{"compound": "methylated amorphous SiO2 (a model of SiOCH), with 2.8 Si-CH3 and 1.4 OH per nm², carrying the product of O-H* + Mo(PhEt)2 → O-Mo(PhEt)(PhEt·H)*", "system": "reaction Mo(PhEt)(PhEt·H)* + H2 → MoH(PhEt)(PhEt·H)* + H* (with that H on an atom that held the fragment), 1.45 nm² cell, gas at 10 Pa", "method": "transition-state theory on r2SCAN+rVV10", "remark": "not checked against measurements; a lower path may exist; one patch of a glass that a learned potential made; the precursor's own reaction is doubtful; the slab may have a lower form; with estimated vibrations", "log10(A / s⁻¹) for the reaction from the adsorbed state at 250 °C": 10.3, "log10(k/s⁻¹) from the adsorbed state at 250 °C": 0.0}